First-principles data

When gaseous ZrCp(NH2)3⁻ (doublet, anion of: triamido(cyclopentadienyl)zirconium) is calculated with ωB97X-D3(BJ) (remark: more diffuse functions might bind the anion more; the ion is at best metastable), the smallest angle subtended at zirconium by two bonded nitrogen atoms is 82 ° and the largest ∠N–Zr–N is 112 °.